Computed values

[DFT (PBEsol)] cubic boron arsenide, Pᵢ center, net charge +1 e (remark: from a small supercell, whose images affect the defect strongly): minimum principal value of the onsite force-constant tensor Φ_ii of the phosphorus atom = 10.5 eV/Å², P self-force constant in the principal direction of intermediate stiffness = 18.2 eV/Å², P self-force constant along the stiffest principal axis = 26.3 eV/Å²